First-principles data

compound; symmetry; system; functional; remark; result
ordered Pb3ZnS1.5Se2.5; Pm, #6; neutral antisite Pb on the S sublattice (next to 3 Pb), supercell size: 32 atoms; DFT-r2SCAN; -; "mean outward shift of the defect site's first shell of neighbours 0.138 Å; largest shift of a host atom 0.249 Å"
CuIn5O8; F-43m, #216; neutral O vacancy (next to 4 In), supercell size: 28 atoms; DFT-PBE; -; "mean outward shift of the defect site's first shell of neighbours -0.037 Å; largest shift of a host atom 0.281 Å"
ordered W0.75Mo0.25S1.25Se0.75; P3m1, #156; neutral S vacancy (site 3 of 5), supercell size: 36 atoms; PBE+D3(BJ); -; "mean outward shift of the defect site's first shell of neighbours 0.001 Å; largest shift of a host atom 0.082 Å"
LiAg3O2; Ibam, #72; neutral Li vacancy, supercell size: 24 atoms; DFT-PBEsol; -; "mean outward shift of the defect site's first shell of neighbours 0.201 Å; largest shift of a host atom 0.268 Å"
Co2FeSi; Fm-3m; neutral Co vacancy, 32-atom cell; DFT-PBE; -; "mean outward shift of the defect site's first shell of neighbours -0.089 Å; largest shift of a host atom 0.131 Å"
SiC; Imm2, #44; neutral C vacancy (site 2 of 3), supercell size: 30 atoms; DFT-PBE; doubtful: the result may have an error that comes from the set-up or the analysis; mean outward shift of the defect site's first shell of neighbours 0.313 Å
Hf4TiCN4; Cm, #8; neutral Hf vacancy (site 4 of 4), supercell size: 30 atoms; DFT-PBE; -; "mean outward shift of the defect site's first shell of neighbours 0.072 Å; largest shift of a host atom 0.082 Å"
LiHg; R-3m; neutral Li vacancy, 32-atom cell; DFT-PBEsol; -; "mean outward shift of the defect site's first shell of neighbours -0.039 Å; largest shift of a host atom 0.057 Å"
HfSiC2; R3m, #160; neutral Si vacancy, supercell size: 28 atoms; DFT-PBE; -; "mean outward shift of the defect site's first shell of neighbours 0.447 Å; largest shift of a host atom 0.544 Å"
HfVS4; C2/m, #12; neutral S vacancy (next to 2 Hf and 1 V), supercell size: 36 atoms; PBE+D3(BJ); -; "mean outward shift of the defect site's first shell of neighbours 0.324 Å; largest shift of a host atom 0.392 Å"
ordered Ga0.5Al0.5N; Cm, #8; neutral N vacancy (site 2 of 6), supercell size: 24 atoms; DFT-PBEsol; -; "mean outward shift of the defect site's first shell of neighbours -0.076 Å; largest shift of a host atom 0.089 Å"
NbV3O8; Cmmm, #65; neutral O vacancy (site 2 of 3), supercell size: 24 atoms; DFT-r2SCAN; -; "mean outward shift of the defect site's first shell of neighbours 0.247 Å; largest shift of a host atom 0.310 Å"
PdAu; R-3m; neutral Au vacancy, under +1% of biaxial strain in the (0001) plane ({111} on the underlying cubic axes), 32-atom cell; DFT-PBEsol; -; "mean outward shift of the defect site's first shell of neighbours -0.050 Å; largest shift of a host atom 0.068 Å"
Ge4Si3C; R3m, #160; neutral antisite Si on the C sublattice, supercell size: 32 atoms; DFT-r2SCAN; -; "mean outward shift of the defect site's first shell of neighbours 0.264 Å; largest shift of a host atom 0.282 Å"
Ga5Al2Sb7; Imm2, #44; neutral Al vacancy, supercell size: 28 atoms; DFT-r2SCAN; -; "mean outward shift of the defect site's first shell of neighbours -0.272 Å; largest shift of a host atom 0.381 Å"
InGa2AlAs4; Pm; neutral Ga-on-Al antisite, 32-atom cell; DFT-PBE; -; "mean outward shift of the defect site's first shell of neighbours 0.014 Å; largest shift of a host atom 0.017 Å"
L11 PtCu; R-3m, #166; neutral Pt vacancy, supercell size: 32 atoms; DFT-r2SCAN; -; "mean outward shift of the defect site's first shell of neighbours -0.052 Å; largest shift of a host atom 0.060 Å"
K3Ca2SbO6; Fddd; neutral K vacancy (site 2 of 2), 24-atom cell; DFT-PBEsol; -; "mean outward shift of the defect site's first shell of neighbours 0.051 Å; largest shift of a host atom 0.194 Å"
MnFe2Ge; R-3m, #166; neutral Mn vacancy, supercell size: 32 atoms; DFT-PBE; -; "mean outward shift of the defect site's first shell of neighbours 0.030 Å; largest shift of a host atom 0.070 Å"
TaAsP; C2/m; neutral As-on-Ta antisite, 36-atom cell; DFT-r2SCAN; -; "mean outward shift of the defect site's first shell of neighbours 0.088 Å; largest shift of a host atom 0.212 Å"
Ca3Ag3PAs2; P3, #143; neutral As vacancy (next to 3 Ag and 6 Ca), supercell size: 27 atoms; DFT-PBEsol; -; "mean outward shift of the defect site's first shell of neighbours -0.009 Å; largest shift of a host atom 0.044 Å"
TaMoS2Se2; P3m1, #156; neutral antisite Ta on the Mo sublattice, supercell size: 24 atoms; PBE+D3(BJ); -; "mean outward shift of the defect site's first shell of neighbours 0.026 Å; largest shift of a host atom 0.034 Å"
fluorite-type NiSi2; -; neutral Si vacancy, supercell size: 24 atoms; DFT-PBE; -; "mean outward shift of the defect site's first shell of neighbours 0.047 Å; largest shift of a host atom 0.060 Å"
ordered SnS1.5Te0.5; R-3m, #166; neutral S vacancy, supercell size: 24 atoms; DFT-PBEsol; -; "mean outward shift of the defect site's first shell of neighbours 0.101 Å; largest shift of a host atom 0.556 Å"